| formula | system | functional | remark | result |
|---|---|---|---|---|
| otherwise Br-passivated Si(001)-2×1 surface | reaction SiH3CH3(g) → SiH2CH3* + H* (dissociative adsorption) at the two atoms of one dimer (bare Si and bare Si), slab model with a 2.36 nm² lateral cell | HSE06-D3(BJ)//r²SCAN+rVV10 with a CCSD(T) cluster correction | not checked against measurements | reactant adsorption energy (negative if bound) -0.75 eV; reaction energy relative to the separated reactants -2.48 eV |
| α-quartz SiO2(0001) with 9.7 geminal silanols per nm² | etch step (*O)2Si(OH)2 + HCl(g) → (*O)2SiCl(OH) + H2O(g) (HCl replacing OH), 1.44 nm² cell | ωB97M-V//r²SCAN+rVV10 | not checked against measurements | reactant adsorption energy before reaction (negative means binding) -0.19 eV; energy of the separated products relative to the separated reactants 0.48 eV; energy of the adsorbed product state with respect to the separated reactants 0.04 eV; product desorption energy 0.44 eV |